DFT results

## trigonal Sb2S [P-3m1]
r²SCAN+D4 results
crystal density: 5.52 g/cm^3
E_hull (compound itself excluded from the hull): 69 meV per atom
N(E_F): 0.04 per eV per atom

## ZrFeP [Pnma]
r2SCAN meta-GGA results
crystal density: 6.78 g/cm^3
E_hull (compound itself excluded from the hull): 24 meV per atom
cohesive energy E_c: 5.59 eV/atom
N(E_F): 0.41 per eV per atom